Simulation summary

Li4 Mg1 Ni1 Sn2 (Pmm2) / r²SCAN / volume per atom 16 Å³ per atom